First-principles data

Crystal & Symmetry & Functional & Theoretical band gap [eV] \\
\hline
H$_{4}$S$_{3}$Sr & #26 & r²SCAN+rVV10 & 4.18 \\
GaHfLiNi & #216 & HSE06 & 1.09 \\
Zn5Al7 & Pmm2 & r²SCAN & 0.00 \\
MgNp$_{2}$Rb$_{2}$Se$_{6}$ & #12 & r²SCAN+rVV10 & 1.39 \\
Hf$_{3}$VZn$_{8}$ & #160 & r²SCAN & 0.00 \\
B$_{2}$LuRh$_{3}$ & #191 & r²SCAN & 0.00 \\
AcRh$_{3}$Sn$_{2}$ & #191 & r²SCAN & 0.00 \\
BiI$_{6}$KSn & #149 & HSE06 & 2.65 \\